Simulation summary

We ran r²SCAN+D3(BJ) on La substituting for Ba in Ba2Ag3GaAl4 [C222] (1 in 6) and found that its electronic DOS in a window of about ±0.4 eV centered on the Fermi energy is 0.511 states/eV per atom.

We ran HSE06 on the (100) surface plane of HfSnSe2Te2 [C2/m, no. 12] (12.4 Å thick layer) and found that its electronic DOS in a window of about ±0.2 eV centered on the Fermi energy is 0.193 states/eV per atom.

When a ruthenium-for-cobalt substitution (next to 2 Co and 10 Cu) in Co2PtCu5 [Cmmm, no. 65] (sublattice concentration 1/8) is calculated with PBEsol, the substitution energy E_sub is 0.49 eV.

We ran r2SCAN on a silicon-for-oxygen substitution (6-fold site) in hexagonal La2O3 (dopant: Si, 16.7%) and found that its unit-cell edge length a is 3.942 Å, its unit-cell parameter c is 7.070 Å, its average distance from the impurity site to the 6 nearest atoms is 3.348 Å and its change in average atomic volume is 16.19 %.

We ran r2SCAN on a neutral titanium antisite on the hafnium site in HfTiGe [P4/nmm, no. 129] (24-atom host supercell) and found that its average outward displacement of the defect's nearest neighbors is -0.038 Å and its maximum change in position of a host atom is 0.039 Å.

When Ga substituting for Mn in a sheet of VMn3Te8 (1 in 9) is calculated with r2SCAN (remark: doubtful), the net spin magnetic moment per cell is 27.83 μ_B.

We ran MGGAC on the (11-20) surface plane of Ca2Zn2SiGe [P-6m2, no. 187] (4.2 Å thick layer) and found that its calculated smallest valence-to-conduction band gap at the same k-point is 0.496 eV.

When a niobium-for-titanium substitution in Hf2TiGeO8 [Pmmm, no. 47] (sublattice concentration 1/4) is calculated with PBEsol (remark: doubtful), the net spin magnetic moment per cell is 0.471 μ_B and the maximum spin magnetic moment on a single atom is 0.082 μ_B.

When an antimony-for-tungsten substitution in WP2 [C2/m, no. 12] (sublattice concentration 1/12) is calculated with HSE03, the electronic DOS in a window of about ±0.4 eV centered on the Fermi energy is 0.288 states/eV per atom.

We ran HSE06+D3(BJ) on a gallium-for-tellurium substitution in TeSe2 [C2, no. 5] (sublattice concentration 1/8) and found that its substitution energy E_sub is -0.59 eV.

When a bismuth-for-selenium substitution in AgIn2PSe2 [I-4m2, no. 119] (sublattice concentration 1/10) is calculated with MS1, the net spin magnetic moment per cell is 0.927 μ_B and the maximum spin magnetic moment on a single atom is 0.225 μ_B.

We ran EAM (force field) on CoCuAl2 [Fm-3m] (remark: without LO-TO splitting) and found that its highest Γ-point phonon frequency is 274 cm-1.